Within HSE06, Zr3Ru3GeSi2 (space group P-62m) is found to have a density of states N(E) averaged over approximately E_F ± 0.2 eV of 0.362 states/eV per atom. Within vdW-DF-cx, BaCuPb2 (space group Cmcm) (on the lattice of BaCuSn2) is found to have a density of states N(E) averaged over approximately E_F ± 0.2 eV of 0.441 states/eV per atom. tetragonal MnRuNi2Al4 (space group P4/mmm, tetragonal) was studied in r2SCAN, where its density of states N(E) averaged over approximately E_F ± 0.2 eV equals 0.437 states/eV per atom, its electron spin polarization in an energy window around E_F equals 2.46 % and its largest atomic spin magnetic moment equals 3.162 μ_B. orthorhombic Cd3In2Al (space group Cmmm, orthorhombic) (ε_biax = -2.4% in the (001) plane) was studied in BEEF-vdW, where its density of states N(E) averaged over approximately E_F ± 0.2 eV equals 0.361 states/eV per atom. tetragonal V5S4 (space group I4/m, tetragonal) ((100) in-plane biaxial strain of +2.4%, no out-of-plane cell relaxation) was studied in r2SCAN, where its density of states N(E) averaged over approximately E_F ± 0.2 eV equals 0.651 states/eV per atom and its average in-plane normal stress (+ tensile, − compressive) equals 6.728 GPa. Within r2SCAN+D3(BJ)-ATM+SOC, monoclinic Ir3Se2Te4 (space group C2/m, monoclinic) is found to have a density of states N(E) averaged over approximately E_F ± 0.2 eV of 0.179 states/eV per atom. TiRh4Zn2Ge (space group P4/mmm) (-2% biaxial strain in the (001) plane) was studied in LDA, where its density of states N(E) averaged over approximately E_F ± 0.2 eV equals 0.248 states/eV per atom. KSc2I6 (space group P-31m) was studied in PBEsol, where its density of states N(E) averaged over approximately E_F ± 0.2 eV equals 1.088 states/eV per atom. tetragonal TiNbO4 (space group I-4m2, tetragonal) was studied in LDA, where its density of states N(E) averaged over approximately E_F ± 0.2 eV equals 0.747 states/eV per atom, its electron spin polarization in an energy window around E_F equals 47.92 % and its largest atomic spin magnetic moment equals 0.305 μ_B. Mn2OsSi (space group F-43m) (on the lattice of Mn2FeSi) was studied in r2SCAN (remark: doubtful), where its density of states N(E) averaged over approximately E_F ± 0.2 eV equals 0.296 states/eV per atom, its avg. Fermi velocity v_F equals 2.915 10⁵ m/s, its electron spin polarization in an energy window around E_F equals 98.92 % and its largest atomic spin magnetic moment equals 2.890 μ_B. Within v2-sregTM, TaCu2In (space group P4/mmm) is found to have a density of states N(E) averaged over approximately E_F ± 0.2 eV of 0.419 states/eV per atom and an avg. Fermi velocity v_F of 7.079 10⁵ m/s. Within TPSS, orthorhombic Ag7Ga (space group Fmmm, orthorhombic) is found to have a density of states N(E) averaged over approximately E_F ± 0.2 eV of 0.281 states/eV per atom. monoclinic Sr3Zn4Si2 (space group C2/m, monoclinic) (ε_biax = +2.25% in the (001) plane) was studied in PBEsol, where its density of states N(E) averaged over approximately E_F ± 0.2 eV equals 0.446 states/eV per atom, its energy difference ΔE with respect to the unstrained lattice equals 7.492 meV/atom and its average in-plane normal stress (+ tensile, − compressive) equals 2.317 GPa. Within LAK, CdSr2RhO5 (space group Immm) is found to have a density of states N(E) averaged over approximately E_F ± 0.2 eV of 0.284 states/eV per atom. Mo4AlGeC2 (space group P-6m2) (-2.4% biaxial strain in the (10-10) plane) was studied in HSE06, where its density of states N(E) averaged over approximately E_F ± 0.2 eV equals 0.419 states/eV per atom, its energy difference ΔE with respect to the unstrained lattice equals 20.56 meV/atom and its average in-plane normal stress (+ tensile, − compressive) equals -10.82 GPa. rhombohedral Bi2AsS (space group R-3m, rhombohedral) was studied in LDA, where its density of states N(E) averaged over approximately E_F ± 0.2 eV equals 0.505 states/eV per atom and its avg. Fermi velocity v_F equals 8.525 10⁵ m/s.